| Compound | Space group | Case | measured | Theory | Workfunction [eV] |
|---|---|---|---|---|---|
| Pr2Dy3Si4 | P2_1/c | (100) face | - | r2SCAN | 4.29 |
| Ca3Au2Bi | P-3m1 | (11-20) face | - | r2SCAN+rVV10 | 3.18 |
| SrMg2Au4 | I4/mmm | (111) face | - | r2SCAN | 3.43 |
| Y2Ge3 | Immm | (121) face | - | r2SCAN | 3.63 |
| tetragonal MoB | - | (105) face | - | r2SCAN | 4.95 |
| D022 NbAl3 | - | (112) face | - | r2SCAN | 4.30 |
| Ti3Rh2In3 | P-62m | (10-10) face | - | r2SCAN | 4.27 |
| Na2Pt3Al9 | Cmcm | (010) face | - | r2SCAN | 3.50 |
| ThCr2Si2-type SmNi2As2 | - | (105) face, no spin | - | r2SCAN | 3.45 |
| Hf2Te | C2/m | (001) face | - | r2SCAN+rVV10 | 3.43 |
| NiSi2 | Fm-3m | (110) face, no spin | NiSi2 (Fm-3m): work function 5.03 eV | PBEsol | 4.65 |
| CaCuAl4 | Cmcm | (110) face | - | r2SCAN+rVV10 | 3.75 |